orthorhombic BaCaZnP2 (Cmc21, No. 36), praseodymium on the calcium site, under the most favorable growth conditions for the defect
functional: r2SCAN+rVV10 with HSE06 band edges
formation energy for EF in the middle of the band gap: 0.19 eV

cubic Sc3ZnO (Pm-3m, No. 221), (100) surface, outermost layer ScZn, subsurface Sc2O and, on the other side, outermost layer Sc2O, subsurface ScZn
functional: DFT-r2SCAN
average surface formation energy: 1.38 J/m2
isotropic part of the mean tensile surface stress: 1.6 N/m

trigonal Ca9Sn3N2 (P-3m1, No. 164), (10-11) surface, outermost layer Ca6N2, subsurface Ca
functional: DFT-r2SCAN
work function φ: 2.80 eV

triclinic Ra(AsF6)2 (P1, No. 1)
functional: r2SCAN+rVV10
calculated smallest same-k valence-to-conduction gap with SOC: 6.41 eV

VMo0.5P0.5O5 (P4/n, No. 85), random solid solution
functional: r2SCAN+U+rVV10
site-averaged size of the atomic-sphere spin moment on vanadium: 0.34 μB

monoclinic BaGa2Ge2O8 (P21/c, No. 14), nitrogen on the oxygen site, Wyck. 4e, frac. coords [0.01, 0.08, 0.3]
functional: r2SCAN with HSE06 band edges
luminescence band width at room temperature for capture of a hole by the defect with charge -1: 0.67 eV

monoclinic Pd3Sn4 (C2/m, No. 12), (001) surface, outermost layer PdSn, subsurface Sn
functional: DFT-r2SCAN
surface energy σ: 0.87 J/m2

monoclinic Ca5Ge4 (C2/m, No. 12)
functional: DFT-r2SCAN
closest Ge–Ge contact distance: 2.58 angstrom
closest Ca–Ge contact distance: 3.00 angstrom

cubic potassium hexachlorotellurate(IV) (Fm-3m, No. 225), (211) surface, outermost layer KCl (out of K2TeCl2), subsurface half a layer of Cl and K2TeCl2, from the bulk band edges
functional: DFT-HSE06
E_vac − E_VBM: 6.62 eV

monoclinic C8H16FeN4Na2O4S2 (P21/c, No. 14), (001) surface, outermost layer 2 H (out of CH2), subsurface C (out of CH2), H, H, HN, H, H, CO, C, S, HO, N, C, Na2Fe, C, N, HO, S, C, CO, H, H, HN, H, H, CH2, CH2 and H, from the bulk band edges
functional: r2SCAN+rVV10
electron affinity χ: 1.65 eV

monoclinic SrTiSiO5 (C2/c, No. 15), aluminum on the silicon site, under the most favorable growth conditions for the defect
functional: r2SCAN with HSE06 band edges
formation energy for EF in the middle of the band gap: 0.68 eV

monoclinic Ba2Cu2HfSe5 (C2/m, No. 12), (10-1) surface, outermost layer Cu, subsurface Se
functional: r2SCAN+rVV10
surface energy σ: 0.43 J/m2

cubic BiRhSe (P213, No. 198), vacancy on the rhodium sublattice, under the most favorable growth conditions for the defect
functional: r2SCAN with HSE06 band edges
remark: further charges may be stable
formation energy for EF in the middle of the band gap: 1.75 eV

orthorhombic CaAgF3 (Pnma, No. 62), (001) surface, outermost layer 2 F, subsurface F, from the bulk band edges
functional: DFT-r2SCAN
electron affinity χ: 3.50 eV

2H-MoTe2 (P63/mmc), interstitial Te, in the growth that favours it most
functional: r2SCAN+rVV10 with HSE06 band edges
remark: further charges may be stable
formation energy at the VBM for charge state 0: 4.03 eV
formation energy at the VBM for charge state -1: 5.37 eV
formation energy at the VBM for charge state -2: 6.46 eV

zinc-blende AlAs (F-43m), O on As's site
functional: DFT-HSE06
total magnetization for charge state q = +1: 0 μB
total magnetization for charge state q = 0: 1 μB
total magnetization for charge state q = -1: 0 μB

Cd4SeS3 (Pmn21), Ho on Cd's site, site 2a at 0 0.16 0
functional: DFT-HSE06
remark: 4f levels left out
(+1/0) charge transition level above the VBM: 2.02 eV
(+1/0) charge transition level below the CBM: 0.03 eV

monoclinic RhSbP (P21/c, No. 14), vacancy on the phosphorus sublattice
functional: DD-RSH-CAM
(0/-1) charge transition level above the VBM: 0.00 eV
(0/-1) charge transition level below the CBM: 0.46 eV

Hg0.629Zn0.371Te (F-43m, No. 216), random solid solution
functional: DFT-HSE06
calculated band gap: 0.72 eV

rutile titanium(IV) oxide, gallium on the titanium site complexed with niobium on the titanium site
functional: DFT-HSE06
remark: sensitive to the host's soft mode
(+1/0) charge transition level above the VBM: 0.30 eV
(+1/0) charge transition level below the CBM: 3.09 eV
(0/-1) charge transition level above the VBM: 3.08 eV
(0/-1) charge transition level below the CBM: 0.31 eV

rhombohedral potassium bismuth disulfide (R-3m, No. 166), bismuth antisite on the potassium site
functional: DFT-HSE06
remark: further charges may be stable
(+2/+1) charge transition level above the VBM: 2.12 eV
(+2/+1) charge transition level below the CBM: 0.02 eV
(+1/0) charge transition level above the VBM: 2.14 eV
(+1/0) charge transition level below the CBM: 0.00 eV

tetragonal Hf2Pd (I4/mmm, No. 139), (001) surface, outermost layer Pd, subsurface Hf and, on the other side, outermost layer Hf, subsurface Hf
functional: DFT-r2SCAN
average surface formation energy: 1.87 J/m2
isotropic part of the mean tensile surface stress: 1.3 N/m

cubic perovskite potassium trifluoromanganate (Pm-3m, No. 221), (210) surface, outermost layer half a layer of KF, subsurface MnF2
functional: r2SCAN+U
local magnetic moment of the topmost Mn atoms: 4.00 μB

perovskite YGaO3 (Pnma, No. 62), zirconium on the yttrium site
functional: r2SCAN with HSE06 band edges
remark: further charges may be stable
zero-phonon line (ZPL) for hole capture at q = 0: 5.04 eV
reorganization energy for hole capture by the q = 0 defect: 1.00 eV
average phonon energy ⟨ħω⟩ for hole trapping at a defect of charge 0: 65 meV
lower bound on the Huang–Rhys factor S for hole capture in charge state 0: 15.3
classical barrier height Eb for nonradiative h⁺ capture at q = 0: 4.09 eV
luminescence band maximum for radiative capture of a hole by the defect with charge 0: 4.04 eV